Simulation summary

ordered MgS<sub>0.5</sub>Se<sub>0.5</sub> (space group P3m1) by PBEsol+D3 => enthalpy of formation -1.4 eV/atom
NbZr<sub>2</sub>HfO<sub>8</sub> (space group Amm2) by SevenNet-l3i5 (machine-learned potential) => enthalpy of formation -3.1 eV/atom
MgLi<sub>6</sub>I<sub>8</sub> (space group Fm-3m) by DFT (PBE) => enthalpy of formation -1.4 eV/atom
PrCo4P12 (space group Im-3) by DFT (PBE) => enthalpy of formation -0.6 eV/atom